First-principles data

Crystal & System & Theory & Remark & Result \\
\hline
AbbA BccB-stacked GaSe-type In2SSe bilayer, upper layer Se-In-In-S and lower layer S-In-In-Se from the bottom & stacking listed bottom to top, anions in uppercase & DFT (LDA) & not checked against measurements & spacing of the atomic planes bounding the van der Waals gap 2.900 angstrom; potential step (top vacuum minus bottom vacuum) -21.5 mV; wavenumber of the rigid-layer shear mode 14.5 1/cm; interlayer breathing mode frequency in the rigid-layer approximation 26.2 1/cm; average electrostatic potential at the top-layer atoms relative to the bottom-layer atoms -21.6 mV \\
bilayer of HfSSe (S-Hf-Se from the bottom) in AbC AbC stacking & stacking listed bottom to top, anions in uppercase & r²SCAN+rVV10 & - & spacing of the atomic planes bounding the van der Waals gap 3.082 angstrom; wavenumber of the rigid-layer shear mode 15.1 1/cm; interlayer breathing mode frequency in the rigid-layer approximation 28.8 1/cm \\
bilayer of GaSe-type GaInS2 (S-In-Ga-S from the bottom) on GaSe-type GaInS2 (S-Ga-In-S from the bottom) in AbbA BaaB stacking & stacking listed bottom to top, anions in uppercase & rev-vdW-DF2 & not checked against measurements & spacing of the atomic planes bounding the van der Waals gap 3.025 angstrom; wavenumber of the rigid-layer shear mode 14.3 1/cm; interlayer breathing mode frequency in the rigid-layer approximation 29.2 1/cm \\